First-principles data

Task: estimate the r2SCAN result for the (110) surface of orthorhombic Gd$_2$O$_5$Zr (Cmcm, No. 63) (outermost layer 2 O, subsurface O).
Answer: surface energy γ 0.81 J m-2

Task: estimate the r2SCAN+rVV10 result for the (11-3) surface of monoclinic HgKS$_3$Sb (C2/c, No. 15) (outermost layer half a layer of K, subsurface S).
Answer: surface energy γ 0.38 J m-2

Task: estimate the r2SCAN result for the (111) surface of monoclinic Ca$_2$O$_2$S$_2$Sn (C2/m, No. 12) (outermost layer O, subsurface S).
Answer: surface energy γ 0.63 J m-2

Task: estimate the r2SCAN+rVV10 result for the (102) surface of BiInS3 (Pnma) (ending in S over Bi).
Answer: surface energy γ 0.46 J m-2

Q: What does r2SCAN+rVV10 give for the (100) surface of tetragonal AlBaGaSe$_4$ (P4/nbm, No. 125) (outermost layer 2 Se, subsurface BaGaAl)?
A: The surface energy γ is 0.37 J m-2.

Task: estimate the r2SCAN+U result for the (100) surface of columbite Nb$_2$NiO$_6$ (outermost layer O, subsurface Nb).
Answer: surface energy γ 1.33 J m-2

Task: estimate the r2SCAN+U result for the (010) surface of orthorhombic AsCoHO$_5$Sr (P2$_1$2$_1$2$_1$, No. 19) (outermost layer O, subsurface H and 2 O).
Answer: surface energy γ 0.68 J m-2

Task: estimate the r2SCAN result for the (10-11) surface of rhombohedral NiPt (R-3m, No. 166) (outermost layer half a layer of Ni, subsurface Pt).
Answer: surface energy γ 2.29 J m-2

Q: What does r2SCAN give for the (01-12) surface of Hf2MnFe3 (R-3m) (ending in half a plane of MnFe over Hf)?
A: The surface energy γ is 2.57 J m-2.

Task: estimate the r2SCAN result for the (11-20) surface of hexagonal BaS$_3$V (P6$_3$/mmc, No. 194) (outermost layer S, subsurface BaVS).
Answer: surface energy γ 0.39 J m-2

Q: What does r2SCAN give for the (11-20) surface of rhombohedral O$_6$RuSr$_4$ (R-3c, No. 167) (outermost layer 2 Sr, subsurface 2 O)?
A: The surface energy γ is 0.89 J m-2.

Task: estimate the r2SCAN result for the (100) surface of monoclinic NiS$_4$V$_2$ (C2/m, No. 12) (outermost layer half a layer of Ni, subsurface S).
Answer: surface energy γ 0.72 J m-2